DFT results

Calculations on B8 aluminium arsenide with r²SCAN yield a density of 4.68 g/cm³, an energy above competing phases of 318 meV/atom, a cohesive energy of 3.54 eV/atom and a states at Fermi level of 0.14 per eV per atom. In the lab, AlAs (phase not stated) shows a density of 3760 kg/m³ (4 K). In the lab, AlAs (zincblende, F-43m) shows a cohesive energy of 179 kcal/mol.